First-principles data

DFT-PBEsol gives the (010) face of orthorhombic TiVO<sub>4</sub> (Cmmm) (6.5 Å slab) a work function Φ of 5.19 eV.